Q: What does r²SCAN+U give for orthorhombic Ca5Ni2O8 [Immm, No. 71]?
A: The enthalpy of formation is -2.46 eV/atom.

Q: What does r²SCAN+D4 give for monoclinic ZrCl2 [C2/m, No. 12]?
A: The D_calc is 3.94 g/cm^3 and the formation energy with respect to competing phases is 41 meV atom⁻¹.

Task: estimate the r²SCAN result for tetragonal MgZrF6 [P4_2/m, No. 84].
Answer: D_calc 4.29 g/cm^3 and energy of cohesion 5.52 eV/atom

Task: estimate the r²SCAN result for cubic LiTbAl6 [Fm-3m, No. 225].
Answer: enthalpy of formation -0.21 eV/atom

Task: estimate the r²SCAN result for orthorhombic WFeSi [Pnma, No. 62].
Answer: enthalpy of formation -0.16 eV/atom

Q: What does r²SCAN+U give for tetragonal Cr2OsO6 [P4_2/mnm, No. 136]?
A: The enthalpy of formation is -1.87 eV/atom.

Task: estimate the r²SCAN result for La2Fe8Ni9 [R-3m].
Answer: maximum magnetic moment on an individual atom 2.95 Bohr magnetons, magnetization 1.23 T, absolute value of the spin polarization at E_F 50 % and energy gain of the FM state over the most stable alternative spin configuration 71.9 meV per magnetic atom

Q: What does r²SCAN+rVV10 give for Sr3UO6 [P21/c]?
A: The shear elastic modulus is 46 GPa and the Young's modulus of elasticity is 120 GPa.